First-principles data

Crystal & System & Method & Remark & Energy of the +2/+1 transition level relative to the valence-band edge of ZnO [eV] \\
\hline
an O vacancy with 2 N in place of 2 O beside it near the interface of amorphous Al2O3 on ZnO(11-20) & 0.5 Å into the amorphous Al2O3 from interface 1 & TASK & one site in one model; one charge is only metastable; a nearby site is lower; a lower state of another sort isn't counted; the same calculation in HSE06 missed its lab check & -1.10 \\